Simulation summary

Y8Sb3Te4 [C2/m], Bi substituting for Sb (site 1 of 2), 1 in 6 by SOGGA (remark: doubtful: it includes the strain energy of another functional's geometry) => substitution energy 0.62 eV
TaMnCo2 [Fm-3m], Mo substituting for Mn, 1 in 8 by MACE-MPA-0 (machine-learned potential) => substitution energy 1.14 eV
Pt5Pd2Zn [I4/mmm], Au substituting for Pt (next to 8 Pt and 4 Zn), 1 in 25 by DFT-HSE06 => substitution energy 0.74 eV
B2Mo2Ta [P4/mbm, No. 127], C on the B site (C_B), 1/12 substitution by DFT-PBEsol => substitution energy 2.01 eV
TaWV2S8 [P-6m2], P substituting for S (site 4 of 4), 1 in 24 by SevenNet-l3i5 (machine-learned potential) (remark: doubtful: it includes the strain energy of another functional's geometry) => substitution energy 0.79 eV
Nb2CSe2, N substituting for C in a sheet, 1 in 9 by DFT-HSE06 (remark: doubtful: the cells may differ in a second way, such as a distortion that only some of them made, so their differences needn't come from the stated change) => substitution energy -0.82 eV
Gd2Ti2O7 [Fd-3m], Sr substituting for Gd, 1 in 8 by DFT-r2SCAN => substitution energy 3.88 eV
hexagonal lanthanum oxide, Cd on the La site (Cd_La), 1/18 substitution by DFT-r2SCAN => substitution energy 8.16 eV
CdCu2GeSSe3 [P1, No. 1], Na on the Cd site (Na_Cd), 1/5 substitution by DFT-PBEsol => substitution energy -0.46 eV
CNSiTi3 [P-3m1, No. 164], Ge on the C site (Ge_C), 1/8 substitution by DFT-PBEsol => substitution energy 4.32 eV
triclinic CuWO4 [P-1], Ta substituting for W, 1 in 4 by DFT-HSE06 (remark: not the ground state; doubtful: it includes the strain energy of another functional's geometry) => substitution energy -0.35 eV
Pb4SSeTe2 [R-3m], P substituting for Se, 1 in 4 by optB88-vdW (remark: doubtful: it includes the strain energy of another functional's geometry) => substitution energy 1.79 eV
CoCuIn3 [P3m1, No. 156], Sn on the In site (Sn_In) (next to 3 Co and 3 Cu), 1/18 substitution by DFT-PBEsol => substitution energy -0.09 eV
stannite copper cadmium tin selenide, Si on the Se site (Si_Se), 1/16 substitution by SevenNet-0 (machine-learned potential) => substitution energy 1.84 eV
Cu2YZn3 [P6/mmm, No. 191], Ti on the Y site (Ti_Y), 1/6 substitution by PET-OMat-S (machine-learned potential) => substitution energy 1.70 eV
Al5W [P6322, No. 182], Na on the W site (Na_W), 1/8 substitution by DFT-HSE06 => substitution energy 3.42 eV
Cr3C2 [Cmcm], In substituting for Cr (site 1 of 2), 1 in 18 by DFT-PBEsol => substitution energy 4.76 eV
Cr3Ge [Pm-3n], Sb substituting for Ge, 1 in 8 by DFT-r2SCAN => substitution energy 1.52 eV
IrIn3 [P42/mnm], Ag substituting for In (8-fold site), 1 in 24 by DFT-r2SCAN => substitution energy 0.04 eV
AgCdAlTe3 [Cm], Na substituting for Cd, 1 in 6 by PET-OMat-S+D3(BJ) (machine-learned potential) => substitution energy -0.42 eV
Al8Ni6Zn [R-3, No. 148], Cd on the Al site (Cd_Al) (11-fold site), 1/16 substitution by MACE-MPA-0 (machine-learned potential) => substitution energy 1.43 eV
MoS3SeV [Pmm2, No. 25], P on the S site (P_S) (site 2 of 3), 1/12 substitution by HSE06+D3(BJ) => substitution energy 1.95 eV
Mg2Si [Pnma], Ga substituting for Si, 1 in 16 by AM05 (remark: doubtful: it includes the strain energy of another functional's geometry) => substitution energy 0.16 eV
IrMgNiSc [F-43m, No. 216], Pt on the Ir site (Pt_Ir), 1/8 substitution by PET-OMat-S (machine-learned potential) => substitution energy -0.72 eV
Mo6Ta [R-3, No. 148], Nb on the Ta site (Nb_Ta), 1/5 substitution by DFT-PBEsol => substitution energy 0.08 eV
scandium oxybromide, Ti on the Sc site (Ti_Sc) in a sheet, 1/8 substitution by MACE-MPA-0+D3(BJ) (machine-learned potential) => substitution energy 1.70 eV
Al9NbTaW [Fmm2, No. 42], Si on the Al site (Si_Al) (next to 8 Al, 2 Nb, 1 Ta and 1 W), 1/27 substitution by DFT-HSE06 => substitution energy 0.81 eV
ZrPdSi [Pnma], In substituting for Pd, 1 in 8 by MACE-MPA-0 (machine-learned potential) => substitution energy 1.98 eV
InS2Sc [P63/mmc, No. 194], P on the S site (P_S), 1/16 substitution by PET-OMat-S (machine-learned potential) => substitution energy 1.79 eV
Al7As5GaP3 [Pm, No. 6], Cd on the Al site (Cd_Al) (site 6 of 7), 1/14 substitution by DFT-PBEsol => substitution energy 1.59 eV
CeMnNi4 [F-43m, No. 216], La on the Ce site (La_Ce), 1/4 substitution by MACE-MPA-0 (machine-learned potential) => substitution energy 0.55 eV
AlCu2GaSe4 [I-42m, No. 121], Cd on the Al site (Cd_Al), 1/5 substitution by DFT-r2SCAN => substitution energy 1.04 eV